First-principles data

A Ga atom (bonded to 4 O; 3.53 Å from the defect) at an O vacancy holding one H (charge -1; as H on metal; the missing O was bonded to 1 In and 2 Ga; nearest metals Ga at 1.6 Å, In at 2.3 Å, Ga at 2.6 Å, Zn at 3.5 Å and Ga at 3.5 Å) in amorphous InGaZnO4 of low density (5.53 g/cm³) was studied in HSE06 on r2SCAN geometries (remark: such values missed their lab check; a learned potential made the glass; metals trap two of the electrons, and in HSE06 such forms are almost never as stable as charge +1; includes a lasting rearrangement of the glass), where its ⁷¹Ga quadrupole coupling C_Q (eQV_zz/h) equals 12.3 MHz.
Within r2SCAN meta-GGA, Sn interstitial in a-TiN (starting positions at the largest voids, after relaxation, mean over sites) (remark: this method missed its lab check; a learned potential made the glass; the glass settled further at some sites; single hops understate the barrier to diffusion) is found to have a single-hop diffusion barrier, easiest hop of 2.17 eV and a solution energy at the saddle point of the lowest-barrier hop, relative to bulk Sn of 3.59 eV.
Within GGA-PBEsol, Nb4 cluster on Ru(0001) (unreacted with the surface) (remark: the same calculation in r2SCAN+rVV10 missed its lab check) is found to have an energy of the heaped or upright form less the flat-lying form of 1.66 eV.
Within r2SCAN-D4//ωB97X-D3(BJ), the ionizing electron–IrF₃(NH₂) collision producing IrF₃ + NH₂⁺ + 2e in the gas phase (remark: not checked against measurements) is found to have a thermodynamic energy threshold E_thr at 0 K of 14.45 eV.
the surface reaction SiCl₂N(CH₃)₂_ads → N(CH₃)₂_ads + SiCl₂_ads at the Ni/Si-terminated (111) surface of NiSi was studied in rev-vdW-DF2 (remark: this method missed its lab check), where its activation barrier relative to the adsorbed reactant equals 0.73 eV.
Within r2SCAN meta-GGA, NbS [P-6m2] (r2SCAN structure) is found to have a mean Fermi velocity v_F of 6.22 ×10⁵ m/s.
Within transition-state theory on HSE06-D3(BJ)//r2SCAN+rVV10, the reaction O-H* + Mo(NtBu)2(NMe2)2 → O-Mo(NtBu)2(NMe2)* + HNMe2 (Mo(NtBu)2(NMe2)2 = bis(tert-butylimido)bis(dimethylamido)molybdenum) at a full inhibitor layer of bis(dimethylamino)dimethylsilane (bound by SiMe2(NMe2)2 + H* → SiC4H12N* + C2H7N; 1.8 per nm²), less one molecule per cell, on amorphous Al₂O₃ with 7.2 OH/nm² (1.11 nm² supercell, gas pressure 10 Pa) (remark: not checked against measurements; crowded by its periodic images; from a constrained structure, not a true saddle; one patch of a glass that a learned potential made; the slab has a lower form; the top may be a constrained point on the way into the layer; with estimated vibrations) is found to have a log10 of the net rate per site in s⁻¹ at 150 °C, ignoring competing reactions of 3.1, a log10 of the net rate per site in s⁻¹ at 250 °C, ignoring competing reactions of 1.8 and a log10 of the net rate per site in s⁻¹ at 350 °C, ignoring competing reactions of 1.0.
Within rev-vdW-DF2, Ir(C2H4)2Cp adsorbed on Si-terminated IrSi(011) (axes b < a < c) (remark: this method missed its lab check; an adsorbed state has a lower form, perhaps behind a barrier) is found to have a formation energy (against Ir(C2H4)2Cp(g)) of -1.14 eV and a formation energy, ΔE_form, using solid Ir, CH₄ gas and H₂ gas as references of 9.65 eV.
Within ωB97M-V//ωB97X-D3(BJ), the C₆H₆⁺ + Ru dissociation channel of gaseous Ru(C₆H₆)⁺ (remark: not checked against measurements; an atom's spin-orbit lowering may be too small) is found to have a 0 K dissociation energy of 4.84 eV.
An Al atom (bonded to 4 O at 1.71 to 1.77 Å; 6.1 Å into the amorphous Al2O3 from the interface) in a stack of overlayer of Al₂O₃ on (001)-oriented In₀.₅Ga₀.₅As terminated by cations was studied in PBEsol ΔSCF on HSE06 geometries (remark: atoms' shifts narrowly missed their lab check; one small model of the interface; the alloy is an ordered stand-in; the frozen core made Al's shifts 12% off in test molecules), where its Al 2p core-electron binding energy shift (ΔCEBE), with the a-Al₂O₃ interior average set to zero equals -0.48 eV, its Al 2p binding energy shift without final-state screening, measured from the average line inside the amorphous Al₂O₃ equals -0.54 eV and its final-state contribution to the Al 2p core-level shift relative to the mean line inside the amorphous Al₂O₃ equals 0.06 eV.
a polar o-phase (Pca21) ZrO₂ (010) film with 6 layers of metal ions and vacuum on both sides (polar axis [001], replacements of 3 O by 2 N, 1 per side per 27 Å² cell) was studied in one-shot HSE06 on r2SCAN+rVV10 orbitals and geometries (remark: not checked against measurements; the k-mesh can miss a band edge), where its EA (bulk band edge, mean of both faces) equals 1.16 eV.
Within HSE06 ΔSCF on r2SCAN+rVV10 geometries, an In atom (in CH3In; bonded to C, and to 2 Si of the surface) of reacted InMe3 (split into CH3In (on Si) and 2 × CH3 (on Si)) on H–Si(100)(2×1) with one Si–H bond per dimer atom (adsorbate coverage of 0.85 per nm²) (remark: not checked against measurements; other products may be lower) is found to have a BE(In 3d5/2) − BE(In 3d5/2, In bonded to 3 C in gaseous InMe3) of -1.35 eV.
An O atom (bonded to 4 In at 2.09 to 2.28 Å) in amorphous indium gallium zinc oxide with an atomic ratio of In:Ga:Zn = 10:1:1 (defect-free quenched configuration #1) was studied in HSE06 on r2SCAN geometries (remark: such values missed their lab check; a learned potential made the glass), where its ¹⁷O quadrupole coupling C_Q (eQV_zz/h) equals -2.90 MHz.
Within LC-ωPBE-D3(BJ)/SMD//B3LYP-D4, Si–O hydrolysis assisted by H₃PO₄(aq) in borosilicate glass modeled as the SiF₃–OB(OH)₂ cluster (associative attack at 1 molar etchant, with 3 more water molecules included explicitly) (remark: this method missed its lab check) is found to have a ΔG‡(25 °C, largest rise from reactants or any earlier minimum) of 44.8 kJ mol⁻¹ and a log10(k_Eyring/s⁻¹) per bond at 25 °C with 1 mol/L etchant of 4.9.
The reaction OH* + aniline → NHPh* + H2O (surface group's replacement) on hydroxylated bixbyite In₂O₃(111) with 3.4×10¹⁴ cm⁻² bridging OH groups (in-plane supercell area 1.78 nm²) was studied in transition-state theory on r2SCAN+rVV10 (remark: not checked against measurements; a higher saddle may lie on the way; the product isn't quite the equation's; the products lie above the transition state), where its base-10 logarithm of the rate constant (s⁻¹) at 100 °C, with the adsorbed state as the initial state equals 3.4, its base-10 logarithm of the rate constant (s⁻¹) at 200 °C, with the adsorbed state as the initial state equals 5.4, its base-10 logarithm of the rate constant (s⁻¹) at 300 °C, with the adsorbed state as the initial state equals 6.7 and its base-10 logarithm of the rate constant (s⁻¹) at 400 °C, with the adsorbed state as the initial state equals 7.7.
An O atom (neighbours Ga at 1.90 Å (which has 4 O), Zn at 1.92 Å (4 O), In at 2.12 Å (5 O), In at 2.40 Å (6 O); 2.36 Å from the defect) at interstitial H (charge 0; as H on metal; nearest metals Zn at 1.7 Å, In at 2.5 Å, Ga at 2.6 Å, In at 2.7 Å and In at 2.7 Å) in amorphous indium gallium zinc oxide with an atomic ratio of In:Ga:Zn = 2:1:1 was studied in r2SCAN meta-GGA (remark: a learned potential made the glass; this form is never the stable one in HSE06), where its integrated s spin density within the atom's PAW sphere equals 0.005 electrons and its spin-up minus spin-down p occupancy of the atom's PAW sphere equals 0.097 electrons.
gaseous GeMe3(NCO) (name: (isocyanato)trimethylgermane) was studied in PBE0-D3(BJ)//ωB97X-D3(BJ) (remark: not checked against measurements; the ion is at best metastable), where its VDE of the anion equals 1.11 eV.
Within r2SCAN meta-GGA, an unsupported (111) film with a thickness of 0.84 nm, made of PtAl [P2₁3] (Pt-terminated upper face with the next Al layer 0.87 Å below the cut, dissimilar lower face, 12 atomic layers) is found to have a relaxed interlayer distance between layers 1 and 2 from the top of 0.597 Å, a relaxed interlayer distance between layers 2 and 3 from the top of 0.826 Å and a relaxed interlayer distance between layers 3 and 4 from the top of 0.962 Å.
Within HSE06 hybrid DFT, a Cd_{Si} center in beta-silicon nitride (ground-state configuration in each charge state) (remark: the supercell may bias an open shell's anisotropy; not checked against measurements) is found to have an ε(-1/-2) − E_VBM at ΔV/V = -1.5% (hydrostatic) of 1.462 eV, an ε(-1/-2) − E_VBM at ΔV/V = +1.5% (hydrostatic) of 1.442 eV, a defect level E(-1/-2) − E_v, (001) biaxial strain of -2% of 1.404 eV, a defect level E(-1/-2) − E_v, (001) biaxial strain of +2% of 1.511 eV, a Fermi level above E_V at which the stable charge state changes between -1 and -2, for the lowest-energy defect orientation at -1% strain under uniaxial stress along [100] of 1.463 eV and a Fermi level above E_V at which the stable charge state changes between -1 and -2, for the lowest-energy defect orientation at +1% strain under uniaxial stress along [100] of 1.463 eV.
Within r2SCAN+rVV10, Pb on Se's site in free-standing monolayer 2H-WSe2 (remark: not checked against measurements) is found to have a formation energy when neutral (from fcc Pb and solid Se) of 2.98 eV.
Within ωB97M-V//ωB97X-D3(BJ), the dissociation of CCl₄ into CCl₃ and Cl in the gas phase (remark: not checked against measurements) is found to have a D_0 of 2.92 eV.
The reaction OH(surface) + 1/2 Cl2(g) → Cl(surface) + 1/2 O2(g) + 1/2 H2(g) on α-cristobalite SiO₂(101) with 4.9 single silanols per nm², in which 1.2 OH per nm² have been replaced by Cl (1.63 nm² slab cell) was studied in HSE06//r2SCAN+rVV10 (remark: not checked against measurements), where its ΔE_r averaged over coverage from 0 to this value equals 1.81 eV.
A B_{O} center in ferroelectric LN [R3c] was studied in r2SCAN meta-GGA, where its Bader charge of the B atom in charge state +5 equals 2.42 e, its Bader charge of the B atom in charge state +3 equals 1.35 e, its Bader charge of the B atom in charge state +1 equals 0.91 e, its Bader charge of the B atom in charge state -1 equals -0.08 e and its Bader charge of the B atom in charge state -3 equals -1.37 e.
A surface Ga atom (bonded to 3 As, and to Cl of the adsorbate; 0.3 Å below the adsorbate-free surface's top heavy atom) beside the adsorbed product of the step HfCl4 → HfCl3* + Cl* on bare GaAs(110) (coverage 0.74 per nm²) was studied in HSE06 ΔSCF on r2SCAN+rVV10 geometries (remark: its lab check passed, but had no case like this; the product may have lower forms), where its Ga 2p3/2 chemical shift referenced to the substrate's own Ga 2p3/2 line equals 0.15 eV.